First-principles data

We ran r²SCAN on orthorhombic Al8P5As3 [Amm2, #38] (Amm2 ordering, 38% unlike pairs) and found that its volume per atom is 21.4 A^3/atom.